Calculated properties

| Formula | Space group | Case | Theory | Remark | Result |
|---|---|---|---|---|---|
| trigonal Mo<sub>2</sub>CH(01-11) surface | P-3m1, #164 | - | r2SCAN | - | surface energy 0.68 J/m² |
| tetragonal TiNiPt<sub>2</sub> | P4/mmm, #123 | - | r2SCAN | - | root-mean-square Fermi velocity 5.10 10⁵ m/s; plasma frequency along a 2.67 eV; plasma frequency along b 2.67 eV; plasma frequency along c 2.35 eV |
| cubic Na<sub>4</sub>Sr(CN<sub>2</sub>)<sub>3</sub>(100) surface | Im-3m, #229 | - | r2SCAN | - | surface energy 0.55 J/m² |
| AgGaSnSiP4 | Pc | - | Boltzmann equation in r2SCAN | - | share of the lattice thermal conductivity that is tunnelling between modes at 300 K by the Boltzmann equation in r2SCAN 1.04 %; ratio of the best direction's lattice thermal conductivity to the worst's at 300 K by the Boltzmann equation in r2SCAN 1.34; lattice thermal conductivity in its worst direction at 300 K by the Boltzmann equation in r2SCAN 10.19 W/(m K); mean width of the phonons, as a share of their frequency, at 300 K by the Boltzmann equation in r2SCAN 0.88 %; mean lattice thermal conductivity at 300 K by the Boltzmann equation in r2SCAN 11.90 W/(m K); mean lattice thermal conductivity in r2SCAN at 300 K in grains of 50 nm 2.2 W/(m K) |
| orthorhombic Sc<sub>2</sub>Si<sub>3</sub>(110) surface | Fdd2, #43 | - | r2SCAN | - | surface energy 1.10 J/m² |
| tetragonal NdHf<sub>3</sub>S<sub>6</sub> | I4<sub>1</sub>/amd, #141 | - | r2SCAN | 4f moments left out | net moment 0.00 μB per atom |
| orthorhombic CsNaSnF<sub>6</sub> | Pbcn, #60 | - | r2SCAN | - | shear modulus 14 GPa; Young's modulus 35 GPa |
| monoclinic HfNbONS<sub>2</sub> | P2<sub>1</sub>, #4 | - | r2SCAN+rVV10 | - | energy of formation -1.94 eV per atom |
| trigonal Sb<sub>4</sub>As<sub>2</sub>Te<sub>3</sub> | P-3m1, #164 | - | r2SCAN+D4 | - | energy of formation -0.03 eV per atom |
| cubic TlTaO<sub>3</sub> | Pm-3m, #221 | - | PBEsol | - | energy of formation -2.22 eV per atom |
| tetragonal CuZnO<sub>2</sub> | P4<sub>2</sub>/mmc, #131 | temperature: 300 | Boltzmann equation in PET-OMat, on a structure that the potential relaxed and DFT didn't | without scattering by spins | lattice thermal conductivity along b at 300 K by the Boltzmann equation in a learned potential 20.86 W/(m K); lattice thermal conductivity along c at 300 K by the Boltzmann equation in a learned potential 10.97 W/(m K) |
| Y2GeO5 | Pnma | - | HSE06 | - | computed least direct gap 5.79 eV; computed band gap with spin-orbit coupling 5.41 eV |
| hexagonal Nb<sub>4</sub>As<sub>3</sub>Se | P-6m2, #187 | - | r2SCAN | - | bulk modulus 166 GPa |
| tetragonal KNaCuAsO<sub>4</sub> | I-4, #82 | - | r2SCAN+rVV10 | - | net moment 0.00 μB per atom |
| orthorhombic Pt<sub>3</sub>Cu<sub>2</sub>In<sub>3</sub>(010) surface | Cmcm, #63 | - | r2SCAN | - | surface energy 1.12 J/m² |
| orthorhombic InPb<sub>4</sub>Bi | Amm2, #38 | - | r2SCAN | - | bulk modulus 41 GPa |